TaNi2 in #139, at 15 GPa
functional: EAM (force field)
remark: doubtful: it relaxed to a cell whose proportions differ from the given one's by over 8%
min. optical phonon freq. at Γ (imag. as negative): 195.9 cm^-1

KNbCl6 in #119
functional: PBE+D3(BJ)
average electronic part of the relative permittivity: 3.370
directionally averaged long-wavelength refractive index: 1.836
double refraction (ne − no): 0.000